GaAlN2 [P3m1] | HSE06@PBE | calculated maximum bandgap in the neighbourhood of the Fermi energy 4.132 eV | calculated ε(lowest unoccupied) − ε(highest occupied) 4.132 eV
Mo4SeTe7 [P3m1], substitutional Sb on the Te site (SbTe) (site 6 of 7), 4.76% Sb-doped | PBEsol | calculated maximum bandgap in the neighbourhood of the Fermi energy 0.202 eV | calculated ε(lowest unoccupied) − ε(highest occupied) 0.000 eV
zincblende InP | PBE | calculated maximum bandgap in the neighbourhood of the Fermi energy 0.799 eV | calculated ε(lowest unoccupied) − ε(highest occupied) 0.799 eV [experiment: band gap = 1.35 eV (300 K)]
Hf3ZrO8 [I-42m], neutral Zr-on-Hf antisite defect (ZrHf) (site 1 of 2), 24-atom supercell | HSE06@PBE | calculated maximum bandgap in the neighbourhood of the Fermi energy 6.330 eV | calculated ε(lowest unoccupied) − ε(highest occupied) 6.330 eV
ScCu2GaO4 [P-3m1], neutral Sc-on-Cu antisite defect (ScCu), 32-atom supercell | HSE06 | calculated maximum bandgap in the neighbourhood of the Fermi energy 1.748 eV | calculated ε(lowest unoccupied) − ε(highest occupied) 0.750 eV
MoTe2, sheet | LDA | calculated maximum bandgap in the neighbourhood of the Fermi energy 1.086 eV | calculated ε(lowest unoccupied) − ε(highest occupied) 1.086 eV
La2LuScO6 [Pm], neutral O-site vacancy (VO) (site 4 of 6), 30-atom supercell | HSEsol | calculated maximum bandgap in the neighbourhood of the Fermi energy 3.521 eV | calculated ε(lowest unoccupied) − ε(highest occupied) 0.945 eV
CdI2-type MgBr2, substitutional Se on the Br site (SeBr), biaxial ε∥ = -0.5% on (0001), doping level 1/18 | r2SCAN+D3(BJ) | calculated maximum bandgap in the neighbourhood of the Fermi energy 3.811 eV | calculated ε(lowest unoccupied) − ε(highest occupied) 0.909 eV [experiment: undoped MgBr2 (P-3m1): band gap = 8.2 eV]